We ran PET-OMAD-S (machine-learned potential) on the (100) tetragonal hafnium silicate surface in P-42_1m (d_slab = 9.0 Å) and found that its surface energy σ is 0.63 J/m². We ran WC on the (110) tetragonal ordered Zr0.5Ti0.5N surface in P4/mmm (d_slab = 11.0 Å) (remark: doubtful: it includes the strain energy of another functional's geometry) and found that its surface energy σ is 1.45 J/m². We ran DFT (PBE) on the (11-20) hexagonal ordered Rb3P0.5As0.5 surface in P-6m2 (d_slab = 9.2 Å) and found that its surface energy σ is 0.19 J/m². When the (100) orthorhombic V2RuCoGe2 surface in Pmn2_1 (d_slab = 3.8 Å) is calculated with DFT (LDA) (remark: doubtful: it includes the strain energy of another functional's geometry), the surface energy σ is 2.15 J/m². When the (010) surface of monoclinic ZrO2 in P21/c (7.8 Å film) is calculated with DFT (LDA), the surface energy σ is 2.76 J/m². Measurements on ZrO2 (monoclinic, P21/c) find a mean surface energy of 2.9 J/m² (surface enthalpy, hydrated surface, averaged over facets, calorimetry on nanoparticles). We ran PET-OMat-S (machine-learned potential) on the (110) sphalerite zinc selenide surface (d_slab = 8.0 Å) and found that its surface energy σ is 0.30 J/m². When it is measured, the surface energy is 0.6 J/m² ((110) face, fracture energy, fracture experiments). When the (111) surface of cubic BaF2 in Fm-3m (3.6 Å film) is calculated with SevenNet-0 (machine-learned potential), the surface energy σ is 0.32 J/m². In experiments on the (111) surface of BaF2 (Fm-3m), the surface energy is 0.28 J/m² (single crystal, (111) face, low temperature, cleavage). We ran DFT (PBEsol) on the (100) tetragonal lanthanum copper oxyselenide surface in P4/nmm (d_slab = 6.0 Å) and found that its surface energy σ is 0.85 J/m². When the (0001) surface of hcp Rh in P63/mmc (4.3 Å film) is calculated with MEAM (force field), the surface energy σ is 2.53 J/m². When the (111) alpha′-Ag3In surface (d_slab = 7.3 Å) is calculated with PBE+D3(BJ) (remark: doubtful: it includes the strain energy of another functional's geometry), the surface energy σ is 1.09 J/m². We ran MACE-MPA-0 (machine-learned potential) on the (11-20) hexagonal tungsten phosphide surface in P-6m2 (d_slab = 6.4 Å) and found that its surface energy σ is 2.16 J/m². We ran DFT (PBE) on the (100) surface of TiMoSi2 in Pmn21 (5.9 Å film) (remark: doubtful: it includes the strain energy of another functional's geometry) and found that its surface energy σ is 1.95 J/m². We ran DFT (PBEsol) on the (110) cubic RuCoNiAl surface in F-43m (d_slab = 8.1 Å) and found that its surface energy σ is 2.30 J/m². We ran PET-MAD-S 1.6 (machine-learned potential) on the (100) surface of Au9HgSn2 in C2 (13.2 Å film) and found that its surface energy σ is 0.55 J/m². We ran DFT (r2SCAN) on the (11-20) WZ indium phosphide surface (d_slab = 4.2 Å) and found that its surface energy σ is 0.56 J/m². Experiment gives InP (F-43m) a surface energy of 0.86 J/m² ((110) face, fracture surface energy). We ran DFT (PBE) on the (001) surface of CuS in Cmcm (21.1 Å film) (remark: doubtful: it includes the strain energy of another functional's geometry) and found that its surface energy σ is 0.79 J/m².